Simulation summary

Within HSE06 hybrid DFT, the HgCdTe2 (11-20) surface [R3m] (9.2 Å film) is found to have an ionization potential of 5.51 eV.